DFT results

Q: What does r²SCAN+D3(BJ)-ATM give for In4Se5S [Cm]?
A: The formation energy referenced to the Cm phases of In2S3 and In2Se3 is 4.514 meV per atom.